Q: What does r2SCAN give for B2CLa (space group Pbam, #55)?
A: The mean imaginary dielectric constant ε₂ due to interband transitions at wavelengths of 800 to 2500 nm is 23.

Q: What does r2SCAN give for Fe3Ta2Y (space group P4/mmm, #123)?
A: The mean imaginary dielectric constant ε₂ due to interband transitions at wavelengths of 800 to 2500 nm is 40.